At the r2SCAN+rVV10 level, ordered Ba0.5Ca0.5Te2 (space group P4/nbm) shows a gap slope with pressure of -19.5 meV/GPa, a calculated gap slope with log volume of 0.72 eV, a calculated least direct gap slope with log volume of 1.67 eV and a hydrostatic bulk modulus of 36.8 GPa. According to DFT-r2SCAN, La4CuO7 (space group C2/m) has a gap slope with pressure of -0.7 meV/GPa, a calculated gap slope with log volume of 0.09 eV, a calculated least direct gap slope with log volume of -0.06 eV, a log moment slope with log volume of 0.29 and a hydrostatic bulk modulus of 123 GPa. At the r2SCAN+rVV10 level, C12H22O4Pb (space group P-1) shows a gap slope with pressure of 58.7 meV/GPa, a calculated gap slope with log volume of -0.77 eV, a calculated least direct gap slope with log volume of 0.34 eV and a hydrostatic bulk modulus of 13.1 GPa. According to r2SCAN+U, Ba2InO6W (space group I4/mmm) has a gap slope with pressure of -9.4 meV/GPa, a calculated gap slope with log volume of 1.48 eV, a calculated least direct gap slope with log volume of 1.48 eV, a log moment slope with log volume of 0.26 and a hydrostatic bulk modulus of 158 GPa. According to DFT-r2SCAN, Ag3BeF5 (space group I4/mcm) has a gap slope with pressure of -4.3 meV/GPa, a calculated gap slope with log volume of 0.31 eV, a calculated least direct gap slope with log volume of 0.31 eV and a hydrostatic bulk modulus of 71.7 GPa. According to DFT-r2SCAN, BaO6PdSe (space group P312) has a gap slope with pressure of 27.0 meV/GPa, a calculated gap slope with log volume of -2.83 eV, a calculated least direct gap slope with log volume of -2.84 eV and a hydrostatic bulk modulus of 105 GPa. According to DFT-r2SCAN, Na2SbF5 (space group P212121) has a gap slope with pressure of -7.5 meV/GPa, a calculated gap slope with log volume of 0.16 eV, a calculated least direct gap slope with log volume of 0.21 eV and a hydrostatic bulk modulus of 21.1 GPa. At the r2SCAN+U level, AlCrO8W2 (space group P2/c) shows a gap slope with pressure of -0.9 meV/GPa, a calculated gap slope with log volume of 0.20 eV, a calculated least direct gap slope with log volume of 0.20 eV, a log moment slope with log volume of 0.40 and a hydrostatic bulk modulus of 230 GPa.